Computed values

| compound | symmetry | method | result |
|---|---|---|---|
| Pd2CoFe3 | #156 | MS2 | N(E) within ~0.2 eV of E_F 0.888 states/eV per atom; spin polarisation near the Fermi level -61.95 %; maximum atom-resolved spin moment 2.898 μ_B |
| AlCuTi2 | #47 | PBE | N(E) within ~0.2 eV of E_F 1.014 states/eV per atom; G_VRH 53.27 GPa; E_VRH 138.8 GPa; direction-averaged Drude plasma frequency 4.532 eV; product of resistivity and electron mean free path, averaged over directions 9.076 10⁻¹⁶ Ω m²; Voigt-Reuss-Hill Poisson ratio ν_VRH 0.303 |